Simulation summary

HfTiMnC (P4mm); DFT (r2SCAN); D_calc 8.64 g/cm³; cohesive energy (E_coh) 6.04 eV/atom; DOS at the Fermi level 0.566 per eV per atom
Ti4Nb3Sn (Im-3m); DFT (r2SCAN); highest magnetic moment on any atom 0.84 Bohr magnetons; magnetization 0.00 T; magnitude of the spin polarization at the Fermi level 0.00 %; energy by which FM order is favored over the best competing order -30 meV per magnetic atom
Ti7Mn8Sn5 (I-4m2); DFT (r2SCAN); volume per atom 17 Å^3/atom
(120)-oriented Be4Ni3Al5O16 surface (P-1); DFT (r2SCAN); surface formation energy 1.7 J/m2
Sr2GaRuO6 (I4/m); DFT (r2SCAN); heat of formation -2.3 eV/atom
Li6SbOF (F-43m), (100) surface; r2SCAN+rVV10; surface formation energy 0.6 J/m2
BiCu2O2(PO4) (Pnma); r2SCAN+U; shear modulus G 48 GPa; Young modulus 127 GPa
Ni6Zn5Al (P2/m); DFT (r2SCAN); volume per atom 12 Å^3/atom
Ba2Cu2Se3 (P21/m); DFT (r2SCAN); volume per atom 26 Å^3/atom
Fr2KSb (F-43m); r2SCAN+rVV10; decomposition energy ΔEd (compound minus competing phases) 22 meV/atom
Hf2Ti2C3 (C2/m); DFT (r2SCAN); volume per atom 13 Å^3/atom
AlF3 (R3); hybrid DFT (HSE06); computed band gap 8.6 eV; vs lab value: AlF3 (R-3c): band gap 11.0 eV (approximate value)
Ge3Se4 (Fd-3m); r2SCAN+rVV10; volume per atom 24 Å^3/atom
MgAl2Sb2Se4 (P-3m1); vdW-DF3-opt2; volume per atom 27 Å^3/atom
Cs5Li3Al6TiF30 (Cm); GW (G0W0@r2SCAN); computed band gap 9.9 eV
Nb3Ge5 (P3_1); DFT (r2SCAN); volume per atom 16 Å^3/atom
In2O (P2_1/m); DFT (r2SCAN); volume per atom 20 Å^3/atom
Fe6Ir7Ga (R-3); DFT (r2SCAN); bulk modulus B0 256 GPa
Mo8O21 (C2); r2SCAN+U; largest altermagnetic splitting between spin-up and spin-down bands 0.48 eV; average altermagnetic (AM) splitting of opposite-spin bands 0.111 eV; E(lowest non-altermagnetic order) − E(lowest altermagnetic order) 0.7 meV per magnetic atom
FeIr3 (I-43m); DFT (r2SCAN); bulk modulus B0 300 GPa
CoAl3 (C2/m), no spin; DFT (r2SCAN); volume per atom 14 Å^3/atom
Li2SrCr2Se5 (P63/mmc); DFT (r2SCAN); D_calc 4.47 g/cm³; decomposition energy ΔEd (compound minus competing phases) 188 meV/atom; cohesive energy (E_coh) 3.64 eV/atom; DOS at the Fermi level 0.21 per eV per atom
Pd6SiB (Pmc21); DFT (r2SCAN); heat of formation -0.4 eV/atom
AgNi3Fe2O4(BO3)2 (P2/m); r2SCAN+U (remark: the magnetic order is undecided); net spin moment 0.3 Bohr magnetons per atom
Ti2SiN4 (Pm); DFT (r2SCAN); D_calc 3.87 g/cm³; decomposition energy ΔEd (compound minus competing phases) 79 meV/atom; cohesive energy (E_coh) 6.23 eV/atom; DOS at the Fermi level 0.17 per eV per atom
Hf3Te5 (P-1); r2SCAN+rVV10; volume per atom 29 Å^3/atom
Ni5Pt7 (P4/mmm); DFT (r2SCAN); D_calc 16.97 g/cm³; decomposition energy ΔEd (compound minus competing phases) 10 meV/atom; cohesive energy (E_coh) 5.37 eV/atom; DOS at the Fermi level 0.97 per eV per atom
Mn2SiO4 (Fddd), gap: HSE06, wavelength: 589, thickness: 500; r2SCAN with independent particles and HSE06's gap, where absorption reaches 1 per μm (remark: by direct transitions alone, 0.63 eV above the indirect gap); photon energy at α = 1 × 10⁴ cm⁻¹ 4.24 eV
ordered Mg0.5Zn2.5Ir (Amm2); DFT (r2SCAN); net spin moment 0.0 Bohr magnetons per atom
W2Fe3Si (P6_3/mmc); DFT (r2SCAN); highest magnetic moment on any atom 2.45 Bohr magnetons; magnetization 1.13 T; magnitude of the spin polarization at the Fermi level 11 %; energy by which FM order is favored over the best competing order 16.4 meV per magnetic atom
(001)-oriented VCr3Ru4Pt3Be3 surface (Pmm2); DFT (r2SCAN); surface formation energy 1.9 J/m2
AuScO (P-1); DFT (r2SCAN); volume per atom 16 Å^3/atom